formula; case; functional; remark; result
a-SiO₂ (4.1 OH/nm²) bearing O-Co(C₅H₅)* formed by O-H* + Cp2Co → O-Co(C₅H₅)* + CpH; H2 adsorbed, 1.45 nm² cell; ωB97M-V//r2SCAN+rVV10; "not checked against measurements; one patch of a glass that a learned potential made; the precursor's own reaction is doubtful; the slab has a lower form"; energy of molecular adsorption, with negative values meaning bound -0.05 eV
clean a-HfO₂ surface; "reaction [C4H9S]* + Hf(NMe2)4 → NMe2* + [C4H9S]Hf(NMe2)3 (Hf(NMe2)4 = tetrakis(dimethylamido)hafnium) at a full inhibitor layer of butanethiol (bound by BuSH → C4H9S* + H*; 0.8 per nm²), 1.19 nm² cell, gas at 10 Pa"; transition-state theory on HSE06-D3(BJ)//r2SCAN+rVV10; "not checked against measurements; no saddle was found; one patch of a glass that a learned potential made; the products lie above the transition state; with estimated vibrations"; log10 of the reaction probability at 250 °C -3.2
clean TiN(100) surface; "bis(ethylcyclopentadienyl)ruthenium adsorbed on a full inhibitor layer of pentanenitrile (bound by BuCN → C5H8N* + ½ H2; 2.8 per nm²), 1.78 nm² cell"; transition-state theory on rev-vdW-DF2//r2SCAN+rVV10; "not checked against measurements; with estimated vibrations"; "E_a(molecular desorption, 250 °C) in the Arrhenius rate law 0.66 eV; base-10 logarithm of the rate constant for desorption of the intact molecule in s⁻¹ at 150 °C 10.4; base-10 logarithm of the rate constant for desorption of the intact molecule in s⁻¹ at 250 °C 11.9; base-10 logarithm of the rate constant for desorption of the intact molecule in s⁻¹ at 350 °C 12.9"
Si(100) (2×1) reconstructed surface with every dimer atom capped by one Cl; MoCl5 adsorbed, 1.18 nm² cell; HSE06-D3(BJ)//r2SCAN+rVV10; not checked against measurements; energy of molecular adsorption, with negative values meaning bound -0.52 eV
amorphous Al2O3 with 7.2 OH per nm²; "reaction O-H* + MoCl5 → O-MoCl4* + HCl at a full inhibitor layer of pinacolborane (bound by HBpin + H* → BC6H12O2* + H2; 2.7 per nm²), less one molecule per cell,, 1.11 nm² cell, gas at 10 Pa"; transition-state theory on r2SCAN+rVV10; "not checked against measurements; one patch of a glass that a learned potential made; the slab has a lower form; with estimated vibrations"; "log10 of the pre-exponential factor for the reaction from the adsorbed state in s⁻¹ at 400 °C 13.2; decadic logarithm of the rate coefficient in s⁻¹ for reaction out of the adsorbed state at 400 °C 4.9"
Cu(111) (clean surface); "reaction [C6H6N]* + Ru(dmpd)2 → dmpd* + [C6H6N]Ru(dmpd) (Ru(dmpd)2 = bis(2,4-dimethylpentadienyl)ruthenium) at a full inhibitor layer of aniline (bound by aniline → C6H6N* + ½ H2; 5.4 per nm²), 1.48 nm² cell, gas at 10 Pa"; transition-state theory on optB88-vdW//r2SCAN+rVV10; "not checked against measurements; a surface atom is drawn up, over an unknown barrier; an inhibitor lifts off the surface, over an unknown barrier; from a constrained structure, not a true saddle; with estimated vibrations"; decadic logarithm of the rate coefficient in s⁻¹ for reaction out of the adsorbed state at 250 °C -13.4
wurtzite CoO(0001) with 5.7 bridging OH per nm² (a model of cobalt's native oxide); "reaction MoO2Cl2 → MoO2Cl2* (between the inhibitors) at a full inhibitor layer of 3-hexyne (bound by hexyne + H* → C6H11*; 2.8 per nm²), less one molecule per cell,, 1.40 nm² cell"; HSE06-D3(BJ)//r2SCAN+rVV10; "not checked against measurements; a surface atom is drawn up, over an unknown barrier; the reference layer relaxed to a lower form"; reaction energy to the adsorbed products, relative to the separated reactants -2.18 eV
amorphous MoO₃ with 4.1 OH/nm² (model of the native oxide on Mo); "reaction [C2H5O]* + MoO2Cl2 → Cl* + [C2H5O]MoO2Cl at a full inhibitor layer of ethanol (bound by EtOH + OH* → C2H5O* + H2O; 3.4 per nm²), 1.46 nm² cell"; ωB97M-V//r2SCAN+rVV10; "not checked against measurements; a structure isn't fully relaxed; from a constrained structure, not a true saddle; one patch of a glass that a learned potential made"; "ΔE‡ relative to the separated reactants -0.38 eV; E_a from the adsorbed state 0.36 eV"
W(110) (clean surface); "reaction Hf(MeCp)2Me(OMe) → C14H19HfO* + H* (by C-H scission; Hf(MeCp)2Me(OMe) = methoxo(methyl)bis(methylcyclopentadienyl)hafnium) at a full inhibitor layer of butanethiol (bound by BuSH → C4H9S* + ½ H2; 6.1 per nm²), less one molecule per cell,, 1.48 nm² cell, gas at 10 Pa"; transition-state theory on optB88-vdW//r2SCAN+rVV10; "not checked against measurements; an unconfirmed saddle; assumes that the H is carried off; the reference layer relaxed to a lower form; with estimated vibrations"; "common logarithm of the net per-site reaction rate in s⁻¹ at 150 °C, competition from other reactions ignored -17.7; common logarithm of the net per-site reaction rate in s⁻¹ at 250 °C, competition from other reactions ignored -15.2; common logarithm of the net per-site reaction rate in s⁻¹ at 350 °C, competition from other reactions ignored -13.4"
non-crystalline RuO₂ skin on Ru(0001) carrying 3.8 OH groups per nm² (native oxide of ruthenium, modelled); "reaction O-H* + Hf(NMe2)4 → O-Hf(NMe2)3* + HNMe2 (Hf(NMe2)4 = tetrakis(dimethylamido)hafnium) at a full inhibitor layer of 3-hexyne (bound by hexyne → C6H10*; 0.6 per nm²), 1.57 nm² cell, gas at 10 Pa"; transition-state theory on optB88-vdW//r2SCAN+rVV10; "not checked against measurements; an unconfirmed saddle; its electronic state is in doubt; one patch of a glass that a learned potential made; with estimated vibrations"; "Arrhenius activation energy of the reaction from the adsorbed state at 250 °C 0.64 eV; decadic logarithm of the rate coefficient in s⁻¹ for reaction out of the adsorbed state at 250 °C 6.9; log10(k_rev/s⁻¹) at 250 °C 4.1; log10 of the reaction probability at 250 °C 0.0"
β-Si₃N₄(0001) functionalized with Si-H (6.0 nm⁻²) and NH (6.0 nm⁻²); reaction Si-H* + HfCp(NMe2)3 → Si-Hf(C5H5)(NMe2)2* + HNMe2 (HfCp(NMe2)3 = (cyclopentadienyl)tris(dimethylamido)hafnium), 1.50 nm² cell; optB88-vdW//r2SCAN+rVV10; "not checked against measurements; the gaseous product is hardly bound there"; reaction energy to the adsorbed products, relative to the separated reactants 0.72 eV
bare Ru(0001); "reaction Hf(MeCp)2Me2 → HfC7H10* + C6H7* + CH3* (in which further bonds part too; Hf(MeCp)2Me2 = dimethylbis(methylcyclopentadienyl)hafnium), 1.57 nm² cell"; rev-vdW-DF2//r2SCAN+rVV10; "not checked against measurements; other bonds change too"; reaction energy before product desorption, relative to the separated reactants, with the surface annealed -3.84 eV
non-crystalline TiO₂ (OH coverage 4.1 nm⁻²) carrying the O-Ru(dmpd)* fragment of O-H* + Ru(dmpd)2 → O-Ru(dmpd)* + Hdmpd; reaction Ru(dmpd)* + H2 → RuH* + Hdmpd, 1.46 nm² cell, gas at 10 Pa; transition-state theory on optB88-vdW//r2SCAN+rVV10; "not checked against measurements; one patch of a glass that a learned potential made; the precursor's own reaction is doubtful; with estimated vibrations"; decadic logarithm of the rate coefficient in s⁻¹ for reaction out of the adsorbed state at 250 °C 10.1
4H-SiC(0001), with one H on each top Si atom; reaction Si-H* + Hf(OtBu)4 → Si-Hf(OtBu)3* + tBuOH (Hf(OtBu)4 = tetrakis(tert-butoxo)hafnium), 1.56 nm² cell, gas at 10 Pa; transition-state theory on rev-vdW-DF2//r2SCAN+rVV10; "this method missed its lab check on sticking probabilities; from a constrained structure, not a true saddle; on the hexagonally stacked one of this polytype's two terraces; with estimated vibrations"; "Arrhenius activation energy of the reaction from the adsorbed state at 250 °C 2.24 eV; decadic logarithm of the rate coefficient in s⁻¹ for reaction out of the adsorbed state at 250 °C -12.9; log10 of the reaction probability at 250 °C -26.3"
Pt(111) (clean surface); "reaction MoCl5 → MoCl4* + Cl* at a full inhibitor layer of butanethiol (bound by BuSH → C4H9S* + ½ H2; 5.4 per nm²), 1.67 nm² cell"; r2SCAN+rVV10; "not checked against measurements; the inhibitors move aside, over an unknown barrier"; reaction energy to the adsorbed products, relative to the separated reactants 0.32 eV
clean C54-TiSi₂(001) surface; "reaction C2H5O* + H2 → EtOH + H* at a full inhibitor layer of ethanol (bound by EtOH → C2H5O* + H*; 5.1 per nm²), 1.57 nm² cell, gas at 10 Pa"; transition-state theory on rev-vdW-DF2//r2SCAN+rVV10; "r2SCAN+rVV10 missed its lab check on layers' densities and losses; other bonds change too; the reference surface relaxed to a lower form; the slab has a lower form; the surface rearranged as it relaxed"; "log10(k_rev/s⁻¹) at 250 °C 10.6; k_B T² d ln k_des/dT for the gaseous product at 250 °C 0.89 eV; log10 of the rate coefficient for desorption of the gaseous product in s⁻¹ at 250 °C 8.5"
bare Mo(110); "MoCl5 adsorbed on a full inhibitor layer of phenylphosphonic acid (bound by PhPO3H2 → PC6H6O3* + ½ H2; 2.0 per nm²), 1.54 nm² cell, gas at 10 Pa"; transition-state theory on optB88-vdW//r2SCAN+rVV10; "not checked against measurements; each molecule is taken to wait as the bound ion; the adsorbed precursor is ionized, so this holds only at about one per cell; with estimated vibrations"; log10 of the fractional coverage of physisorbed or chemisorbed intact molecules in equilibrium with the gas at 400 °C, not counting reactions 0.0